DFT results

- Al₃Ga₃NP₅ (Cm, no. 8), uniaxially strained by +3% along [010]: GFN1-xTB (tight binding) energy relative to the unstrained cell 5.500 meV/atom, uniaxial stress, positive in tension 2.840 GPa